At the B3LYP-D4/C-PCM level, the second transition state in the aqueous cleavage of the Si-O bond of Si(OH)F2-OH by two HF (3 further explicit waters, etchant at 1 mol/L, its parts already together, associative path; at this point: H transfer) shows a Si-O distance (bond to the leaving group) of 1.697 Å and a magnitude of the imaginary frequency of 379 cm-1.
At the B3LYP-D4/C-PCM level, IM2 in aqueous HF2⁻/NH4⁺ cleavage of the Si–O bond of the SiO2 model cluster Si(OSiH3)2(OH)–OH (3 further explicit waters, etchant at 1 mol/L, its parts already together, associative path; at this point: adduct) shows a Si-O distance (bond to the leaving group) of 1.662 Å, a Si-F distance (new bond) of 1.721 Å and an angle between the new bond and the bond to the leaving group of 92 degrees.
At the B3LYP-D4/C-PCM level, transition state 2 for aqueous-phase rupture of the Si–O bond by H₂O with H3PO4 assistance in a SiH(GeH3)2-OH cluster representing SiGe (3 further explicit waters, etchant at 1 mol/L, associative path; at this point: Si-O breaks and H transfer) shows a Si-O distance (bond to the leaving group) of 2.259 Å and a magnitude of the imaginary frequency of 224 cm-1.
At the B3LYP-D4/C-PCM level, the fourth intermediate in the aqueous cleavage of the Si-O bond of SiF3-OGa(OH)2(H2O) (a cluster model of a silicate of Ga) by H3PO4 (3 further explicit waters, etchant at 1 mol/L, associative path; at this point: adduct) shows a Si-O distance (bond to the leaving group) of 1.805 Å.
At the B3LYP-D4/C-PCM level, the first transition state in the aqueous cleavage of the Si-O bond of Si(OH)-O at a corner of the cage Si4O6, whose other corners bear H (a cluster model of SiO2) by water (helped by H3PO4) (3 further explicit waters, etchant at 1 mol/L, associative path; at this point: Si-O forms) shows a Si-O distance (bond to the leaving group) of 1.669 Å, a magnitude of the imaginary frequency of 92 cm-1, a Si-O distance (forming bond) of 2.473 Å and an angle between the forming bond and the bond to the leaving group of 80 degrees.
At the B3LYP-D4/C-PCM level, the first transition state in the aqueous cleavage of the Si-O bond of SiF-O at a corner of the prism Si6O9, on the edge between its two triangles, whose other corners bear H (a cluster model of SiO2) by water (helped by H3PO4) (3 further explicit waters, etchant at 1 mol/L, associative path; at this point: Si-O forms) shows a Si-O distance (bond to the leaving group) of 1.629 Å, a magnitude of the imaginary frequency of 95 cm-1, a Si-O distance (forming bond) of 2.312 Å and an angle between the forming bond and the bond to the leaving group of 80 degrees.
At the B3LYP-D4/C-PCM level, the first transition state for Si–O bond cleavage in Si(OH)2F-OSiH3 (SiO2 cluster model) by H3PO4 in water (6 further explicit waters, etchant at 1 mol/L, associative path; at this point: Si-O forms) shows a Si-O distance (bond to the leaving group) of 1.625 Å, a magnitude of the imaginary frequency of 145 cm-1, a Si-O distance (forming bond) of 2.299 Å and an angle between the forming bond and the bond to the leaving group of 81 degrees.
At the ωB97X-D3(BJ) level, the transition state of the gas-phase ligand exchange Cu(P(CH3)3)(acac) + SiH2Cl2 → Cu(P(CH3)3)Cl + SiH2ClOC(CH3)(CHC(CH3)(O)) (singlet path; acac: acetylacetonate) shows a Si-O distance (forming bond) of 1.80 Å and a Si-O Mayer bond order (forming bond) of 0.73.
According to B3LYP-D4/C-PCM, the first transition state in the aqueous cleavage of the Si-O bond of SiF2-O in the ring SiF2O(SiH2O) (a cluster model of strained SiO2) by HF with H3O⁺ (3 further explicit waters, etchant at 1 mol/L, its parts already together, associative path; at this point: Si-F forms and H transfer) has a Si-O distance (bond to the leaving group) of 1.654 Å, a magnitude of the imaginary frequency of 113 cm-1, a Si-F distance (forming bond) of 2.425 Å and an angle between the forming bond and the bond to the leaving group of 79 degrees.
According to B3LYP-D4/C-PCM, the second intermediate in the aqueous cleavage of the Si-O bond of Si(OH)3-OH by water (4 further explicit waters, in pure water, associative path; at this point: adduct) has a Si-O distance (bond to the leaving group) of 1.903 Å.
According to B3LYP-D4/C-PCM, the third transition state (TS3) in the mechanism by which HF breaks the Si–O bond of Si(OH)2F-OSiH3 (a cluster representing SiO2) in water (1 further explicit water, etchant at 1 mol/L, associative path; at this point: Si-O breaks) has a Si-O distance (bond to the leaving group) of 2.310 Å and a magnitude of the imaginary frequency of 78 cm-1.
According to B3LYP-D4/C-PCM, the second activated complex formed as water breaks the Si–O bond of Si(OH)F2-OSiH3 (a cluster mimicking SiO2) in an aqueous medium (4 further explicit waters, in pure water, associative path; at this point: H transfer) has a Si-O distance (bond to the leaving group) of 1.678 Å and a magnitude of the imaginary frequency of 480 cm-1.
According to B3LYP-D4/C-PCM, the first intermediate in the aqueous cleavage of the Si-O bond of SiF3-OSn(OH)3 (a cluster model of a silicate of Sn) by acid hydrolysis with H3O⁺ (3 further explicit waters, etchant at 1 mol/L, associative path; at this point: adduct) has a Si-O distance (bond to the leaving group) of 1.645 Å.
At the B3LYP-D4/C-PCM level, the intermediate in the aqueous cleavage of the Si-O bond of Si(CH3)(OH)2-OSiH3 (a cluster model of a low-k organosilicate) by water (6 further explicit waters, in pure water, associative path; at this point: adduct) shows a Si-O distance (bond to the leaving group) of 1.869 Å.
At the ωB97X-D3(BJ) level, the product complex of the gas-phase ligand exchange Rh(hfac)(CO)2 + SiH2I2 → RhI(CO)2 + SiH2IOC(CF3)(CHC(CF3)(O)) (singlet; hfac: hexafluoroacetylacetonate) shows a Si-O distance (bond that the reaction forms) of 1.79 Å and a Si-O Mayer bond order (bond that the reaction forms) of 1.44.
According to B3LYP-D4/C-PCM, the first transition state in the aqueous cleavage of the Si-O bond of Si(OH)F2-OH by two HF (3 further explicit waters, etchant at 1 mol/L, its parts already together, associative path; at this point: Si-F forms and 2 H transfers) has a Si-O distance (bond to the leaving group) of 1.627 Å, a magnitude of the imaginary frequency of 253 cm-1, a Si-F distance (forming bond) of 2.194 Å and an angle between the forming bond and the bond to the leaving group of 85 degrees.